Simulation summary

[LAK on r2SCAN geometries] a-InGaZnO (In:Ga:Zn = 1:2:1), O atom (bonded to 2 Ga and 1 Zn; 3.64 Å from the defect) at interstitial H (charge -1; as a hydroxyl; nearest metals Ga at 2.5 Å, In at 2.7 Å, In at 3.0 Å, Ga at 3.1 Å and Zn at 3.1 Å) (remark: such values missed their lab check; a learned potential made the glass; it may ionize in a larger cell; metals trap two of the electrons, and in HSE06 such forms are almost never as stable as charge +1): nuclear quadrupole coupling constant C_Q of ¹⁷O = 4.85 MHz
[DFT-r2SCAN] amorphous oxide of Ga and Zn in the atomic ratio 1:2, O atom (bonded to 3 Ga at 1.84 to 2.05 Å), defect-free, melt-quenched sample 5 (remark: such values missed their lab check; a learned potential made the glass): nuclear quadrupole coupling constant C_Q of ¹⁷O = 4.54 MHz, electric-field-gradient (EFG) asymmetry η = 0.29